DFT results

Calculations on AlSi6CGe6 in P1 (far pair) with PET-OMAD-S (machine-learned potential) yield an E_int of the pair (< 0 for attraction) of 0.145 eV.
With N12, we obtain for VIn15 in Fmm2 (middle pair) (remark: doubtful: it includes the strain energy of another functional's geometry) an E_int of the pair (< 0 for attraction) of -0.377 eV.
With r2SCAN+D3(BJ), we obtain for Mg19Sn2In3 in P1 (far pair) (remark: doubtful) an E_int of the pair (< 0 for attraction) of -0.103 eV.
Calculations on Sr6Y3CdAg5 in Cmmm (close pair) with r2SCAN+D3(BJ)-ATM (remark: doubtful: it includes the strain energy of another functional's geometry) yield an E_int of the pair (< 0 for attraction) of -0.024 eV.
Calculations on Sr9LaPd4In2 in C2/m (far pair) with PET-MAD-S 1.6 (machine-learned potential) yield an E_int of the pair (< 0 for attraction) of 0.038 eV.
With DFT (r2SCAN), we obtain for Be7FeCu8 in Fd-3m, #227 (far pair) (remark: doubtful) an E_int of the pair (< 0 for attraction) of 0.209 eV.
With SevenNet-l3i5 (machine-learned potential), we obtain for InGa7AsP7 in Pmm2, #25 (close pair) (remark: doubtful: the cells may differ in a second way, such as a distortion that only some of them made, so their differences needn't come from the stated change) an E_int of the pair (< 0 for attraction) of 0.003 eV.
Calculations on Tl5HgNb2S8 in C2, #5 (close pair) with hybrid DFT (HSE06) (remark: doubtful: it includes the strain energy of another functional's geometry) yield an E_int of the pair (< 0 for attraction) of -0.898 eV.